{"formula": "α-cristobalite SiO2(101) with 4.9 Q³ silanols/nm²", "case": "S atom (in C6H17HfN2S; bonded to H and Hf; accepting an H bond from O) of the adsorbed product of the step O-Hf(NEtMe)3* + H2S → O-Hf(NEtMe)2(SH)* + HNEtMe (earlier: Hf(NEtMe)4 binds at O-H and loses NEtMe as HNEtMe), coverage = 0.61/nm2", "xc": "PBEsol ΔSCF on r2SCAN+rVV10 geometries", "remark": "its lab check passed, but had no case like this; the product may have lower forms", "BE(S 2p3/2) relative to E_vac of the surface prior to adsorption (single-line experimental calibration) [eV]": 167.53}
{"formula": "bare (110) face of In0.5Ga0.5As", "case": "S atom (bonded to 2 H, and to Ga of the surface) of intact adsorbed H2S, coverage = 0.69/nm2", "xc": "HSE06 ΔSCF on r2SCAN+rVV10 geometries", "remark": "its lab check passed, but had no case like this; the alloy is an ordered stand-in", "BE(S 2p3/2) relative to E_vac of the surface prior to adsorption (single-line experimental calibration) [eV]": 168.45}